| compound | symmetry | case | theory | remark | result |
|---|---|---|---|---|---|
| wurtzite GaN | P63mc | Hf on Ga's site, charge +1, atom: Ga with 4 N at 1.94 to 1.97 Å, 3.3 Å from the defect | r2SCAN | - | ground-state q_Bader(Ga) 1.61 e; Δq_Bader(Ga) relative to the pristine bulk 0.00 e |
| amorphous InGaZnO4 surface at a coverage of 6.9 OH per nm² | - | Ga atom (bonded to 3 Cl, and to O of the surface) of intact adsorbed GaCl3, at a coverage of 0.86/nm² | r²SCAN on r²SCAN+rVV10 geometries | one small patch, and a learned potential made the glass; the surface is metastable, as it has a lower form; at best metastable, as a reacted form is lower | Bader atomic charge q(Ga) in the electronic ground state 1.69 e; Bader charge on Ga in the core-hole state, including the charge of the hole 2.00 e; adsorbate Bader electron gain in the core-hole state (overstates charge transfer) 0.18 |